Formula & Symmetry & Case & Functional & Remark & Result \\
\hline
Zr(NEtMe)4 adsorbed on a free monolayer of MoS2, with one top S in 16 missing & - & 0.72 intact molecules per nm² & HSE06-D3//r²SCAN+rVV10 & not checked against measurements; the gap nearly closes, so it's sensitive to the cell and method & adsorption energy, defined as E(adsorbate/surface) − E(surface) − E(free adsorbate) -1.39 eV \\
ordered Hf₀.₅Zr₀.₅O₂ & Pc, monoclinic & Ga atom occupying a Hf lattice site next to an O vacancy, polar orthorhombic phase, Hf and Zr in alternate (001) planes, charge +2, spin 1/2, on the O site with 2 Hf and 1 Zr at a mean 2.11 Å, about C1 symmetry, nucleus: O with 1 Ga at 1.93 Å and 2 Zr at 2.12 to 2.25 Å, 2.64 Å from the atom with the most spin & DD-PBE0 on HSE06 geometries & - & ¹⁷O A_iso -7.00 MHz; anisotropic part b of the ¹⁷O hyperfine interaction (A∥ = a_iso + 2b) -7.66 MHz; ¹⁷O quadrupolar coupling constant CQ -2.85 MHz; ∫(ρ↑ − ρ↓) dV over the atom's Voronoi cell 0.042 electrons \\
the gas-phase abstraction RhH(CO)4 + Br → Rh(CO)4 + HBr & - & - & transition-state theory with Eckart tunneling on PBE0-D3(BJ)//ωB97X-D3(BJ) & not checked against measurements; in ωB97M-V at 300 °C it's limited by collisions, so only an upper bound; overstated, as the saddle lies below the reactants & base-10 logarithm of the limiting high-pressure rate constant k∞ in cm³ molecule⁻¹ s⁻¹ at 100 °C -9.5; base-10 logarithm of the limiting high-pressure rate constant k∞ in cm³ molecule⁻¹ s⁻¹ at 200 °C -9.5; base-10 logarithm of the limiting high-pressure rate constant k∞ in cm³ molecule⁻¹ s⁻¹ at 300 °C -9.5; base-10 logarithm of the limiting high-pressure rate constant k∞ in cm³ molecule⁻¹ s⁻¹ at 400 °C -9.4 \\
electron-impact dissociative ionization of gaseous SiCl₃(hfac) to neutral SiCl₃ and a rearranged hfac⁺ cation, with 2 electrons leaving & - & hfac: hexafluoroacetylacetonato & ωB97M-V//ωB97X-D3(BJ) & not checked against measurements & minimum energy thermochemically required for the reaction at 0 K 14.28 eV \\
rock-salt MgO with 1 Ti for Mg and 2 Li for Mg in 16 formula units & - & lowest arrangement found, stress-free, space group I4/mmm, pseudocubic axes a ≤ b ≤ c & PBEsol on r²SCAN+rVV10 geometries & not checked against measurements & mean Li Born charge Z* parallel to a 1.06 e; avg. Li Born effective charge (BEC, bb component) 1.21 e; average c-axis Born charge of lithium 1.21 e; mean Mg Born charge Z* parallel to a 2.02 e; avg. Mg Born effective charge (BEC, bb component) 1.96 e; average c-axis Born charge of magnesium 1.96 e \\
amorphous indium zinc oxide with an atomic In:Zn ratio of 1:2 & - & O atom (neighbours In at 2.10 Å (which has 6 O), In at 2.16 Å (5 O), In at 2.17 Å (6 O); 3.9 Å from the defect) at an O vacancy holding one H (charge -1; as H on metal; the missing O was bonded to 1 In and 3 Zn; nearest metals Zn at 1.9 Å, Zn at 2.1 Å, In at 2.3 Å, Zn at 2.4 Å and Zn at 2.8 Å) & HSE06 ΔSCF on r²SCAN geometries & not checked against measurements; a learned potential made the glass; it may ionize in a larger cell; metals trap two of the electrons, and in HSE06 such forms are almost never as stable as charge +1; without the cell's charged background, about 0.2 eV higher per unit of positive charge & XPS chemical shift ΔEb of the O 1s level relative to its mean in the defect-free film -0.54 eV \\
diamond cubic Si & Fd-3m & Ge on Si's site next to interstitial N, net spin 1 μB at charge 0 and 0 μB at charge -1, in a metastable form at charge 0 & HISS & such values missed their lab check & E(q = 0, Req of q = -1) − E(q = 0, Req of q = 0) 0.18 eV; Huang-Rhys parameter for charge state 0, from the relaxed geometry of charge state -1 7.5; ħΩ (charge 0, 0/-1 configuration coordinate) 24 meV; E(q = -1, Req of q = 0) − E(q = -1, Req of q = -1) 0.19 eV; Huang-Rhys parameter for charge state -1, from the relaxed geometry of charge state 0 10; ħΩ (charge -1, 0/-1 configuration coordinate) 18 meV \\
Ti(OiPr)4 adsorbed on Ge(100)-(2×1), with one Cl on each dimer atom & - & 0.39 intact molecules per nm² & r²SCAN+rVV10 & - & closest nonbonded contact between adsorbate Ti and surface Cl 3.74 angstrom; largest Ti-O bond length change upon adsorption -0.016 angstrom \\
the gas-phase dissociation BMe2(dmp) → BMe2 + dmp & - & dmp: 3-dimethylaminopropyl & PBE0-D3(BJ)//ωB97X-D3(BJ) & not checked against measurements & bond dissociation energy D_0 4.73 eV \\
amorphous indium zinc oxide with an atomic In:Zn ratio of 5:1 & - & O atom (bonded to 2 In and 2 Zn; 2.50 Å from the defect) at an O vacancy holding one H (charge +1; as H on metal; the missing O was bonded to 3 In and 1 Zn; nearest metals In at 1.8 Å, In at 2.0 Å, Zn at 2.2 Å, In at 2.4 Å and In at 3.4 Å) & LAK on r²SCAN geometries & such values missed their lab check; a learned potential made the glass; includes a lasting rearrangement of the glass; the sign means little, as η is near 1 & ¹⁷O NMR quadrupolar coupling parameter C_Q -2.80 MHz \\
α-cristobalite SiO2(101) with 4.9 single silanols per nm² & - & reaction O-Zr(NMe2)3* + O → O-Zr(NMe2)2(NMeCH2)* + OH (hydrogen abstraction by a radical; following O-H* + Zr(NMe2)4 → O-Zr(NMe2)3* + HNMe2; the grafted Zr is bonded to one O and one OH of the surface), 1.63 nm² cell & ωB97M-V//r²SCAN+rVV10 & not checked against measurements; other bonds change too; the starting surface has a lower form & ΔE_rxn from the separated reactants to the separated products -1.20 eV \\
Ti–O bond cleavage in Ti(OH)F₂-OTi(OH)₃ (a cluster model of TiO₂) by HF together with H₃O⁺ in aqueous solution & - & with 3 extra waters treated explicitly, 1 mol L⁻¹ preassembled etchant, metal first coordinates the incoming group & ωB97M-V/C-PCM//B3LYP-D4 & this method missed its lab check; the change with temperature is unreliable; the metal has fewer neighbors than in many solids, so may react far more easily than its film; the metal may hold too few waters; ωB97M-V's barriers on metals are below measured ones; forms with a further bridge, which can be much lower, were left out & log10(k_Eyring/s⁻¹) per bond at 80 °C with 1 mol/L pre-associated etchant 3.4 \\
Pca2₁ Hf₀.₅Zr₀.₅O₂ with Y on 12.5% and Mo on 6.25% of the cation sites & - & zero external stress, random alloy modelled by one Hf₁₃Zr₁₃Y₄Mo₂O₆₄ SQS & r²SCAN & not checked against measurements & ε∞ (mean) 4.94 \\
gas-phase abstraction reaction between Rh(Me-amd)(CO)₂ and fluorine atoms producing Rh(CH₃NC(CH₃)NCH₂)(CO)₂ plus HF & - & Me-amd: N,N'-dimethylacetamidinate & ωB97M-V//ωB97X-D3(BJ) & this method missed its lab check on activation energies; a lower saddle may exist & H(TS) − H(separated reactants) at 298 K on the doublet (S = 1/2) surface -121.6 kJ mol⁻¹ \\
interstitial O near the interface of amorphous ZrO2 on amorphous Al2O3 & - & 5.3 Å into the amorphous ZrO2 from interface 1, bonded to 1 O + 2 Zr at charge +2, bonded to 3 Zr at charge -2 & HSE & one site in one model; a metastable level; not converged with the cell's size; its depth differs with its charge; this method missed its lab check & ε(0/-1) − E_VBM, a-ZrO₂ 2.52 eV; Ec − E(0/-1), amorphous ZrO₂ 2.54 eV; ε(0/-1) − E_VBM, a-Al₂O₃ 2.54 eV; Ec − E(0/-1), amorphous Al₂O₃ 2.89 eV \\
one chlorine atom on suspended monolayer 1H-WSe₂ with a single top-side selenium vacancy & - & - & RPBE-D3(0) on r²SCAN+rVV10 geometries & r2SCAN+rVV10 missed the one such barrier measured; bonds of the sheet break open; partly strain, at r2SCAN+rVV10's lattice constant & relative energy ΔE at the permeation TS (vs. free atom) 4.17 eV; relative energy at the transition state for passing through the sheet (reference ½ Cl₂) 5.47 eV; penetration TS energy referenced to an adatom on the defect-free sheet 5.22 eV \\
gaseous Sc(NH2)(NEtMe)2 & - & name: amidobis(ethylmethylamido)scandium & ωB97M-V without VV10//ωB97X-D3(BJ) & - & molecular dipole moment 0.11 D \\
H diffusion along the Σ17 (410)[001] symmetric tilt grain boundary in fcc Cu & - & - & RPBE & the same calculation in r2SCAN missed its lab check & Q ∥ [001] (incl. any defect formation) 0.15 eV; Q ∥ [1-40] (incl. any defect formation) 0.47 eV; change in diffusion activation energy from bulk to boundary (direction of lowest activation energy) -0.16 eV; effective boundary activation energy with segregation, Qgb + E_seg, minus the bulk activation energy (lowest-Q direction) -0.38 eV \\
aqueous cleavage of the Si-O bond of SiF-O at a corner of the prism Si6O9, on the edge between its two triangles, whose other corners bear H (a cluster model of SiO2) by HF2⁻ & - & associative pathway, 3 additional explicit waters, etchant concentration 1 mol/L & LC-ωPBE-D3(BJ)/SMD//B3LYP-D4 & this method missed its lab check & complexation free energy at 25 °C (reactant complex minus separated reactants) 33.8 kJ mol⁻¹; G(TS1) − G(separated reactants) for Si–F formation at 25 °C 44.1 kJ mol⁻¹; relative Gibbs energy of intermediate 1 (adduct, 25 °C, separated reactants = 0) 15.1 kJ mol⁻¹; free energy of the second transition state (Si–F bond formation and hydrogen transfer) with respect to the isolated reactants at 25 °C 28.1 kJ mol⁻¹; second-intermediate free energy referenced to the free reactants (adduct, 25 °C) 21.5 kJ mol⁻¹; Gibbs free energy change for forming the third intermediate (adduct) from the isolated reactants at 25 °C 8.3 kJ mol⁻¹ \\
O₃ on clean tetragonal SrTiO₃(001) with an outermost SrO layer & - & coverage 0.83 per nm², reacted: split into O (on O and Sr) and O2 (on Sr), 1 O-O bond opened & rev-vdW-DF2//r²SCAN+rVV10 & the real surface's reconstruction is left out; other products may be lower & energy of reactive adsorption from the gas phase, negative for exothermic adsorption -1.89 eV \\
the aqueous equilibrium [Sr(C2H4NO2)(H2O)7]⁺ ⇌ [Sr(C2H4NO2)(OH)(H2O)6] + H⁺ & - & ligand, in any protonation state: glycinate & r²SCAN-D4/SMD//B3LYP-D4 with 12 explicit outer waters & the same calculation in ωB97M-V/SMD missed its lab check; the method's mean absolute error on like measurements is 2.6 log units & pK_a at 25 °C 6.1 \\
reaction Si3H8* → SiH3SiH2SiH2* + H* on Si-terminated PtSi(011) (axes b < a < c) precovered with 3.8 CH3 per nm² & - & supercell area of 1.58 nm² & RPBE//rev-vdW-DF2 & - & ETS − E(separately adsorbed products) 1.95 eV; ΔETS relative to the clean surface (gas-phase reference for both) 0.33 eV \\
2H-aluminium nitride & - & Be atom occupying an Al lattice site next to a C atom occupying a N lattice site, charge +1, spin 1/2, about Cs symmetry, nucleus: Al with 4 N at 1.88 to 1.90 Å, 4.93 Å from the atom with the most spin, mean of 2 alike & PBEsol on HSE06 geometries & this charge is never the stable one & e²qQ/h of ²⁷Al 1.86 MHz; ∫(ρ↑ − ρ↓) dV over the atom's Voronoi cell 0.005 electrons \\
cubic hafnium mononitride & Fm-3m, cubic & Mg diffusion via vacancies, replacing hafnium, with a hafnium-site vacancy as its partner & PBEsol on r²SCAN geometries & the same calculation in r2SCAN missed its lab check & activation energy for diffusion with a frozen-in vacancy concentration 4.52 eV \\